ZnPd<sub>3</sub>Al<sub>2</sub> (P4/mmm) by HSE06 (remark: without LO-TO splitting) => highest optical phonon frequency at Γ 313 cm-1
XeBr<sub>2</sub> (I4/mmm) by LDA (remark: without LO-TO splitting) => highest optical phonon frequency at Γ 275 cm-1